{"compound": "Ag2SrGeS4", "space_group": "I222, No. 23", "method": "DFT-r2SCAN", "net spin moment [μB per atom]": 0.0}
{"compound": "Na2Li4Br3Cl3", "space_group": "Cm, No. 8", "method": "DFT-PBEsol", "net spin moment [μB per atom]": 0.0}
{"compound": "Pd2Ga3", "space_group": "P-3m1, No. 164", "method": "DFT-r2SCAN", "net spin moment [μB per atom]": 0.0}
{"compound": "TlNb3Te3", "space_group": "P63/m", "method": "r2SCAN+rVV10", "net spin moment [μB per atom]": 0.0}
{"compound": "Na5MgSnSb", "space_group": "P-6m2, No. 187", "method": "r2SCAN+rVV10", "net spin moment [μB per atom]": 0.0}
{"compound": "BaBiH", "space_group": "I4/mmm", "method": "r2SCAN+rVV10", "net spin moment [μB per atom]": 0.0}
{"compound": "rhombohedral lead(II) zirconate", "space_group": "R3m, No. 160", "method": "DFT-r2SCAN", "net spin moment [μB per atom]": 0.0}
{"compound": "K2MgGeF6", "space_group": "Fm-3m, No. 225", "method": "DFT-r2SCAN", "net spin moment [μB per atom]": 0.0}
{"compound": "K2NiF5", "space_group": "P212121", "method": "r2SCAN+U", "remark": "the magnetic order is undecided", "net spin moment [μB per atom]": 0.0}
{"compound": "Na3O(CN)", "space_group": "P4mm, No. 99", "method": "HSE06+D3", "net spin moment [μB per atom]": 0.0}
{"compound": "BaTl6", "space_group": "R-3m, No. 166", "method": "DFT-r2SCAN", "net spin moment [μB per atom]": 0.0}
{"compound": "Ge3TeS2", "space_group": "Pnma", "method": "DFT-r2SCAN", "net spin moment [μB per atom]": 0.0}